DFT results

Rb2CsTeF in P4/mmm
functional: PBEsol+D3(BJ)
E_form: -1.8 eV per atom